Computed values

We ran DFT-r2SCAN on GaBiSrO5 [C2/c] and found that its energy above hull is 10 meV/atom, its cohesive energy is 4.57 eV/atom, its density is 6.41 g/cm³ and its formation energy with spin-orbit coupling is -1.871 eV/atom.

When La4N2Se3 [C2/c] is calculated with r2SCAN+rVV10, the bulk over shear modulus is 2.04, the longitudinal sound speed is 4.33 km/s, the transverse sound speed is 2.36 km/s, the mean sound speed is 2.63 km/s, the Debye temperature is 267 K and the minimum lattice thermal conductivity is 0.59 W/(m K).

When C12H18O4 [Cc] is calculated with r2SCAN+rVV10, the formation energy is -0.27 eV per atom.

When Mg2Ca7Sr2 [C2/m] is calculated with DFT-r2SCAN, the quadrupole coupling size (Mg) is 1.19 MHz and the highest NQR line (Mg) is 0.341 MHz.

When CuNi5Ti4 [P4/mmm] is calculated with DFT-r2SCAN, the colour CIELAB (L*) is 74, the colour CIELAB (a*) is -1, the colour CIELAB (b*) is -6 and the colour CIELAB (C*) is 6.

We ran DFT-r2SCAN on SnGa3In6 [R32] and found that its interband ε2 (3 eV) is 7.2 and its interband ε2 (5 eV) is 1.6.

We ran r2SCAN+rVV10 on SiSe2F5 [C2/m] and found that its elastic constant (C46) is 14.3 GPa.

When ZnAg3F7 [Cm] is calculated with r2SCAN shifted to the HSE06 gap, the refractive index at long wavelengths is 2.13, the electronic permittivity is 4.55, the refractive index at 589 nm is 1.82, the birefringence at long wavelengths is 0.347, the birefringence at 589 nm is 2.410 and the onset of direct absorption at 1 per μm is 1.64 eV.

When Rb2KZrOF5 [I4mm] is calculated with DFT-r2SCAN, the quadrupole coupling size (K) is 1.38 MHz, the highest NQR line (K) is 0.689 MHz, the field gradient Vzz (Zr) is -10.2 ×10²¹ V/m², the field gradient's asymmetry (Zr) is 0.00, the quadrupole coupling size (Zr) is 43.5 MHz and the highest NQR line (Zr) is 13.1 MHz.

When LuIO3F2 [C2] is calculated with DFT-r2SCAN, the distance to the next valence band is 0.34 eV.

When C5H15Cl2NPW [P-1] is calculated with r2SCAN+rVV10 shifted to the HSE06 gap, the onset of direct absorption at 1 per μm is 3.20 eV, the calculated onset above band gap is 0.04 eV, the onset of direct absorption at 10 per μm is 4.22 eV, the direct absorption at 589 nm is 0.00 per μm and the efficiency of an ideal solar cell 0.5 μm thick by direct absorption is 1.4 %.

We ran DFT-r2SCAN on GaPdNiLa [R3m] and found that its field gradient Vzz (La) is -11.3 ×10²¹ V/m², its field gradient's asymmetry (La) is 0.00, its quadrupole coupling size (La) is 56.2 MHz, its highest NQR line (La) is 12.0 MHz, its field gradient Vzz (Ni) is 3.86 ×10²¹ V/m² and its field gradient's asymmetry (Ni) is 0.00.

We ran DFT-r2SCAN on PdSr4Ba [C2/c] and found that its quadrupole coupling size (Pd) is 24.2 MHz and its highest NQR line (Pd) is 6.83 MHz.

We ran DFT-r2SCAN on NbIr8 [I4/mmm] and found that its wavelength (dip in reflectance) is 540 nm and its reflectance (dip in reflectance) is 65 %.

We ran r2SCAN shifted to the HSE06 gap + spin-orbit coupling on Cs2MgI3Br [Immm] and found that its refractive index at 589 nm (along a) is 1.87, its refractive index at 589 nm (along b) is 1.90 and its refractive index at 589 nm (along c) is 1.91.

We ran DFT-r2SCAN on CuSrBaGe2Si [Fmmm] and found that its interband ε2 (0.5 eV) is 14, its interband ε2 (0.75 eV) is 23, its interband ε2 (1 eV) is 17, its interband ε2 (1.25 eV) is 11, its interband ε2 (1.5 eV) is 13 and its interband ε2 (2 eV) is 16.

We ran r2SCAN shifted to the HSE06 gap on K2PbBe2F8 [R-3m] and found that its onset of direct absorption at 1 per μm is 7.22 eV, its calculated onset above band gap is 0.10 eV, its onset of direct absorption at 10 per μm is 7.24 eV, its direct absorption at 589 nm is 0.00 per μm and its efficiency of an ideal solar cell 0.5 μm thick by direct absorption is 0.0 %.

When C14H12AgN3O5 [P-1] is calculated with r2SCAN+rVV10, the electron mass (along a) is 4.5 m_e and the electron mass (at 5° from c) is 37 m_e.

We ran r2SCAN+rVV10 on C11H13N2O5PZn [P21] and found that its formation energy is -0.51 eV per atom.

We ran r2SCAN+rVV10 on NH4HF2 [Pmna] and found that its mean Bader charge (N) is -1.20 e, its mean Bader charge (H) is 0.56 e and its mean Bader charge (F) is -0.80 e.

When Ca2Zn(BO3)2 [C2/m] is calculated with DFT-r2SCAN, the gap slope with pressure is 42.0 meV/GPa, the calculated gap slope with log volume is -5.17 eV, the calculated least direct gap slope with log volume is -5.22 eV and the hydrostatic bulk modulus is 123 GPa.

When AgUCl6 [C2/m] is calculated with r2SCAN+rVV10, the calculated least direct gap is 1.44 eV and the calculated band gap with spin-orbit coupling is 1.25 eV.

When C4H17MnN3O10S [P-1] is calculated with r2SCAN+U+rVV10, the net magnetic moment is 0.14 μB per atom.

When Mg2BiSbO6 [R3] is calculated with DFT-HSE06, the calculated band gap is 3.63 eV.